DFT results

We ran r2SCAN ΔSCF on the boron interstitial (B_i) in 4H-SiC in P63mc (4H polytype, charge +1, atom: C with 1 B at 1.74 Å and 4 Si at 1.93 to 1.97 Å, 1.7 Å from the defect) (remark: such values missed their lab check) and found that its ΔEB(C 1s) relative to the same site in the perfect lattice is 1.42 eV, its C 1s core-level binding energy shift relative to the average over C sites in the perfect crystal is 1.39 eV, its C 1s BE shift due to initial-state effects, relative to the same lattice site in the pristine bulk is 1.56 eV and its final-state contribution to the C 1s core-level shift relative to the same site in the perfect crystal is -0.14 eV.